With r²SCAN+rVV10 shifted to the HSE06 gap, we obtain for (I2)(AsF6) (C2/m) a calculated onset above band gap of 0.43 eV, an onset of direct absorption at 10 per μm of 2.40 eV, a direct absorption at 589 nm of 0.29 per μm and an efficiency of an ideal solar cell 0.5 μm thick by direct absorption of 14.8 %.
With r2SCAN meta-GGA, we obtain for KNaMnH9 (Pnma) an electron density of states mass of 5.9 m_e, an effective density of conduction states at 300 K of 3.6e+20 per cm³, a distance to the next conduction band of 0.00 eV, a hole mass of 6.5 m_e, a hole density of states mass of 11 m_e and an effective density of valence states at 300 K of 9.5e+20 per cm³.
Calculations on Ba2Pd3As2 (P2_1/c) with r²SCAN+rVV10 yield a mean Bader basin volume (Ba) of 28.0 Å³, a mean Bader basin volume (Pd) of 24.3 Å³ and a mean Bader basin volume (As) of 23.2 Å³.
Calculations on LaYRhPt (Amm2) with r2SCAN meta-GGA yield an interband ε2 (0.5 eV) of 25, an interband ε2 (0.75 eV) of 25, an interband ε2 (1 eV) of 34, an interband ε2 (1.25 eV) of 28, an interband ε2 (1.5 eV) of 23 and an interband ε2 (2 eV) of 20.